Task: estimate the HSE06+D3(BJ) result for SnPb3O8 [No. 71] (remark: doubtful: it includes the strain energy of another functional's geometry).
Answer: energy of mixing from PbO2 and SnO2 in the P42/mnm structure 12.35 meV/atom